Calculated properties

Within DFT (r2SCAN), Nb2Ru in I4/mmm is found to have a density of states within about 0.2 eV of the Fermi energy of 0.858 states/eV per atom and an average Fermi velocity of 4.176 10⁵ m/s.